Simulation summary

When H4 P3 Ra4 Sb1 [R3m, no. 160] is calculated with r²SCAN+rVV10 (remark: doubtful: it includes the strain energy of another functional's geometry), the formation energy is -0.76 eV per atom.
We ran PBEsol on As1 Mg1 Na1 [F-43m, no. 216] and found that its formation energy is -0.53 eV per atom.
We ran r2SCAN on Ca2 Pt2 Sn1 [Immm, no. 71] and found that its formation energy is -1.00 eV per atom.
We ran MS-B86bl on Al1 Cu1 Ru2 [P4mm, no. 99] and found that its formation energy is -0.19 eV per atom.
When As1 Ca2 Na2 P1 [P-4m2, no. 115] is calculated with LDA (remark: doubtful: it includes the strain energy of another functional's geometry), the formation energy is -0.87 eV per atom.
We ran PBEsol on Ir2 Mg1 Ta1 [I4/mmm, no. 139] and found that its formation energy is -0.56 eV per atom.
We ran LDA on As2 Bi4 S1 Se3 [Cm, no. 8] (remark: doubtful: it includes the strain energy of another functional's geometry) and found that its formation energy is -0.20 eV per atom.
When Bi2 Mg1 Sn2 [Cmc2_1, no. 36] is calculated with LDA (remark: doubtful: it includes the strain energy of another functional's geometry), the formation energy is -0.05 eV per atom.